Ga6Al2NP7 [Pm] (+0.8% biaxial strain in the (100) plane) was studied in HSE06@PBE, where its computed smallest direct gap equals 1.451 eV.